Computed values

PBEsol run on IrRh2Zn (#119) finished: density of electronic states g(E) within roughly 0.2 eV on either side of the Fermi level = 0.674 states/eV per atom, ⟨v_F⟩ = 3.673 10⁵ m/s, G_Hill = 115.5 GPa, polycrystalline Young's modulus (Hill) = 302.8 GPa, elastic constant C11 = 374.8 GPa, elastic constant C12 = 216.6 GPa
r2SCAN run on Ba2Mg6Sn3 (#189), (10-10) facet, 22.7 Å film finished: density of electronic states g(E) within roughly 0.2 eV on either side of the Fermi level = 0.316 states/eV per atom
PBEsol run on CrRu2 (#12) finished: density of electronic states g(E) within roughly 0.2 eV on either side of the Fermi level = 1.022 states/eV per atom
PBEsol run on NbVMo2B4 (#38), (010) facet, 6.3 Å film finished: density of electronic states g(E) within roughly 0.2 eV on either side of the Fermi level = 0.698 states/eV per atom